monazite-(Nd) (NdPO4) / DD-RSH-CAM (remark: 4f levels left out) / theoretical energy gap 9.41 eV
BaSnSb2S6 (space group P63/mmc) / r2SCAN / density 4.14 g/cm³ / ΔE vs. competing phases 86 meV per atom / cohesive energy Ec 3.57 eV/atom
monoclinic SrC2 / r2SCAN+rVV10 / density 3.26 g/cm³ / ΔE vs. competing phases 28 meV per atom / cohesive energy Ec 5.93 eV/atom; vs experiment: SrC2 (I4/mmm): density = 3.26 g/cm³ (X-ray density)
PtAu2CrO6 (space group Cmcm) / r2SCAN+U / net magnetic moment μ 0.00 μ_B/atom
Ti2(CN2)N2 (space group C2/m) / r2SCAN+rVV10 / formation energy -1.11 eV/atom
GaAl2V3O12 (space group I-4) / HSE06 / formation energy -2.57 eV/atom
Ag2Fe2ZrO5 (space group P-1) / r2SCAN+U / net magnetic moment μ 0.03 μ_B/atom
Fe6AlSi (space group P4/mmm) / r2SCAN / density 6.90 g/cm³ / ΔE vs. competing phases 22 meV per atom / cohesive energy Ec 4.71 eV/atom / DOS at the Fermi level 0.62 per eV per atom
KCo(HCO2)3 (space group C2/c) / r2SCAN+U / shear modulus μ 15 GPa / modulus of elasticity in tension 39 GPa
VFe4Si2 (space group P42/mnm) / r2SCAN / max. atomic moment 2.27 μB / μ_0M_s 1.23 T / unsigned degree of spin polarisation at EF 16 % / energy gain of the FM state over the most stable alternative spin configuration 17 meV per magnetic atom
LaMnGe (space group P4/nmm) / r2SCAN / formation energy -0.68 eV/atom
CaNi3Se4 (space group P-6m2) / r2SCAN / max. atomic moment 1.30 μB / μ_0M_s 0.00 T / unsigned degree of spin polarisation at EF 0.00 %
MnPtO4 (space group I41md) / BEEF-vdW / max. atomic moment 2.34 μB / μ_0M_s 0.00 T / unsigned degree of spin polarisation at EF 0.00 % / energy gain of the FM state over the most stable alternative spin configuration -24 meV per magnetic atom
La3CuSiS7 (space group P6_3) / rev-vdW-DF2 / net magnetic moment μ 0.00 μ_B/atom
Al2SiTe (space group I-42d) / r2SCAN+rVV10 / mean atomic volume 26.2 A^3/atom
CrMn3Al2B4 (space group Pmm2) / PBEsol / density 5.84 g/cm³ / ΔE vs. competing phases 6 meV per atom / DOS at the Fermi level 0.48 per eV per atom
NbV3Mn6 (space group P4/mmm), double counting: fixed, bands: r2scan, kelvin: 600 / r2SCAN+DMFT at 600 K with a fixed double counting, paramagnetic / charge gap of the paramagnetic DMFT solution 0.0 eV / maximum single-axis long-lived local moment of the paramagnetic phase from DMFT 0.77 μB / largest DMFT instantaneous local moment m_inst along the spin quantisation axis 2.17 μB
TiNbSe3 (space group P6_322) / vdW-DF3-opt2 / net magnetic moment μ 0.01 μ_B/atom
Ir2WO7 (space group P21) / r2SCAN+rVV10 / mean atomic volume 11.0 A^3/atom
Mn2SiO4 (space group Fddd) / HSE06 / formation energy -2.38 eV/atom; vs experiment: Mn2SiO4 (Pnma): formation enthalpy = -1730.5 kJ/mol, or -2.5622 eV/atom (298 K)
CaAl2C2 (space group P-3m1) / the RPA on formation and cohesion (on r2SCAN's orbitals) / ΔEf^RPA -0.40 eV/atom / RPA cohesive energy 4.84 eV/atom
Ru2WO6 (space group P2/c) / r2SCAN / density 8.50 g/cm³ / ΔE vs. competing phases 44 meV per atom / cohesive energy Ec 5.76 eV/atom
monoclinic TiO (space group C2/m) / r2SCAN+U / formation energy -2.60 eV/atom; vs experiment: formation enthalpy = -542.66 kJ/mol (alpha)
SrCo2NbN3 (space group Cmcm) / r2SCAN / mean atomic volume 14.8 A^3/atom
hydrophilite (CaCl2), (100)-oriented surface / r2SCAN (remark: perhaps lowered by a distortion) / surface energy 0.32 J m-2
Sr3RhO5 (space group Immm) / r2SCAN / formation energy -2.36 eV/atom
Y3AlSb4 (space group P3m1), without spin polarization / r2SCAN+rVV10 / mean atomic volume 29.5 A^3/atom
CdSiAsP (space group I2_12_12_1), light: 638, lifetime: 1, gap: HSE06, bands: semilocal / AMSET (on r2SCAN's bands) / electron mobility (μe) of the cell's absorber 305.9 cm²/Vs / hole mobility in the cell 243.1 cm²/Vs
CuGe2As3 (space group Cc) / r2SCAN / net magnetic moment μ 0.00 μ_B/atom
Co5Ni (space group P-3m1) / r2SCAN / incompressibility 210 GPa
YCF7 (space group P-3) / r2SCAN+rVV10 / formation energy -3.05 eV/atom
BaNi2HfO6 (space group Immm) / r2SCAN+U / max. atomic moment 0.99 μB / μ_0M_s 0.00 T / energy gain of the FM state over the most stable alternative spin configuration -50 meV per magnetic atom